First-principles data

Within MS-PBEl, the (100) face of monoclinic Sn<sub>5</sub>SSe<sub>4</sub> (C2/m) (18.1 Å slab) (remark: doubtful: it includes the strain energy of another functional's geometry) is found to have a surface formation energy of 0.2 J m⁻².
The (001) face of monoclinic Mn<sub>2</sub>Ni<sub>4</sub>Zn<sub>3</sub> (C2/m) (22.1 Å slab) was studied in HISS (remark: doubtful: it includes the strain energy of another functional's geometry), where its surface formation energy equals 1.6 J m⁻².
Within DFT-HSE06, the (11-20) face of rhombohedral Cs<sub>4</sub>KH<sub>5</sub> (R-3m) (6.5 Å slab) is found to have a surface formation energy of 0.2 J m⁻².
The (110) face of orthorhombic Hf<sub>2</sub>ZrCoCu<sub>2</sub>Al<sub>3</sub> (Amm2) (7.5 Å slab) was studied in MACE-MPA-0 (machine-learned potential), where its surface formation energy equals 2.0 J m⁻².
Within LDA+SOC, the (111) surface of UN2 (Fm-3m) (15.1 Å film) is found to have a surface formation energy of 1.4 J m⁻².
The (10-10) face of hexagonal NbCrP (P-62m) (5.5 Å slab) was studied in MACE-MPA-0 (machine-learned potential), where its surface formation energy equals 2.2 J m⁻².
Within DFT-r2SCAN, the (11-20) face of rhombohedral Pd<sub>2</sub>AgCuIn (R3m) (7.2 Å slab) is found to have a surface formation energy of 1.0 J m⁻².
Within DFT-PBEsol, the (10-10) face of hexagonal KAg<sub>2</sub> (P6<sub>3</sub>/mmc) (14.9 Å slab) is found to have a surface formation energy of 0.4 J m⁻².
Within PET-OMat-S (machine-learned potential), the (001) surface of Ir6NiGa5 (Immm) (19.1 Å film) is found to have a surface formation energy of 1.3 J m⁻².
Within DFT-r2SCAN, the (110) face of MnP-type iridium monosilicide (Pnma) (8.4 Å slab) is found to have a surface formation energy of 2.2 J m⁻².
The (010) surface of Ba2ZnSn (P21/m) (12.0 Å film) was studied in PET-OMat-S (machine-learned potential), where its surface formation energy equals 0.4 J m⁻².
The (100) face of tetragonal Y<sub>2</sub>Sb (I4/mmm) (8.7 Å slab) was studied in r2SCAN+D3(BJ)-ATM+SOC (remark: doubtful: it includes the strain energy of another functional's geometry), where its surface formation energy equals 1.1 J m⁻².
Within PBEsol+U, the (100) face of tetragonal SrCaCr<sub>2</sub>O<sub>8</sub> (I-4m2) (11.1 Å slab) (remark: doubtful: it includes the strain energy of another functional's geometry) is found to have a surface formation energy of 0.3 J m⁻².
The (110) face of tetragonal AgCu<sub>3</sub> (P4/mmm) (9.5 Å slab) was studied in DFT-HSE06 (remark: doubtful: it includes the strain energy of another functional's geometry), where its surface formation energy equals 1.1 J m⁻².
The (10-10) face of trigonal Ag<sub>3</sub>ZnAl<sub>6</sub> (P-3m1) (10.2 Å slab) was studied in PET-OMAD-S (machine-learned potential), where its surface formation energy equals 0.9 J m⁻².
The (11-20) face of rhombohedral In<sub>4</sub>GaTe<sub>3</sub>Se<sub>2</sub> (R-3m) (8.4 Å slab) was studied in DFT-r2SCAN, where its surface formation energy equals 0.2 J m⁻².
Within DFT (LDA), the (11-20) surface of NaHgF3 (R3c) (5.9 Å film) (remark: doubtful: it includes the strain energy of another functional's geometry) is found to have a surface formation energy of 0.4 J m⁻².
The (110) face of cubic TiMnFeCo (F-43m) (6.1 Å slab) was studied in vdW-DF-C09 (remark: doubtful: it includes the strain energy of another functional's geometry), where its surface formation energy equals 3.1 J m⁻².
Within PET-MAD-S 1.6 (machine-learned potential), the (100) face of tetragonal Ti<sub>2</sub>NbZn (I4/mmm) (3.9 Å slab) is found to have a surface formation energy of 1.9 J m⁻².
The (0001) face of hexagonal RhAl<sub>3</sub> (P6<sub>3</sub>/mmc) (3.9 Å slab) was studied in DFT-r2SCAN, where its surface formation energy equals 1.7 J m⁻².
Within SevenNet-0 (machine-learned potential), the (110) face of tetragonal Fe<sub>5</sub>Al<sub>4</sub>Si (P4/mmm) (8.0 Å slab) is found to have a surface formation energy of 1.8 J m⁻².
Within DFT-PBEsol, the (010) face of orthorhombic TiSi (titanium monosilicide) (Cmmm) (6.2 Å slab) is found to have a surface formation energy of 1.3 J m⁻².
Within WC, the (001) face of orthorhombic TlI<sub>3</sub> (thallium(I) triiodide) (Pnma) (14.4 Å slab) (remark: doubtful: it includes the strain energy of another functional's geometry) is found to have a surface formation energy of 0.1 J m⁻².
The (100) face of tetragonal SrPdZnGa<sub>2</sub> (I-4m2) (6.6 Å slab) was studied in DFT-r2SCAN, where its surface formation energy equals 0.9 J m⁻².
The (010) face of orthorhombic Rb<sub>2</sub>AgTaS<sub>4</sub> (Fddd) (16.9 Å slab) was studied in TM (remark: doubtful: it includes the strain energy of another functional's geometry), where its surface formation energy equals 0.2 J m⁻².
Within HISS, the (001) face of tetragonal AgIn<sub>4</sub> (I4/m) (4.9 Å slab) (remark: doubtful: it includes the strain energy of another functional's geometry) is found to have a surface formation energy of 0.5 J m⁻².
The (010) face of orthorhombic Zr<sub>5</sub>C<sub>4</sub>N (Immm) (4.6 Å slab) was studied in SG4 (remark: doubtful: it includes the strain energy of another functional's geometry), where its surface formation energy equals 1.9 J m⁻².
The (11-20) face of trigonal Ga<sub>3</sub>BN<sub>3</sub>P (P3m1) (4.8 Å slab) was studied in DFT-r2SCAN, where its surface formation energy equals 1.6 J m⁻².
Within SCAN+rVV10, the (001) face of orthorhombic RbBeF<sub>3</sub> (P2<sub>1</sub>2<sub>1</sub>2<sub>1</sub>) (6.3 Å slab) (remark: doubtful: it includes the strain energy of another functional's geometry) is found to have a surface formation energy of 0.2 J m⁻².
The (010) face of monoclinic ZrPdGe (P2<sub>1</sub>/m) (7.9 Å slab) was studied in DFT-r2SCAN, where its surface formation energy equals 2.1 J m⁻².
The (100) face of tetragonal MoNi<sub>8</sub> (I4/mmm) (7.4 Å slab) was studied in EAM (force field), where its surface formation energy equals 1.9 J m⁻².
Within revTPSS, the (010) face of monoclinic Pb<sub>4</sub>SnSSe<sub>4</sub> (C2/m) (4.3 Å slab) (remark: doubtful: it includes the strain energy of another functional's geometry) is found to have a surface formation energy of 0.2 J m⁻².